Simulation summary

gas-phase dissociative ionization e⁻ + Rh(CO)(PMe3) → Rh(PMe3) + CO⁺ + 2 e⁻ by ωB97M-V//ωB97X-D3(BJ) (remark: not checked against measurements) → 0 K thermochemical limit for the reaction 15.85 eV
reaction RuCl(CO)4(g) + e⁻ → RuCl(CO)3⁻(g) + CO(g) by PBE0-D3(BJ)//ωB97X-D3(BJ) (remark: not checked against measurements) → 0 K thermochemical limit for the reaction -1.64 eV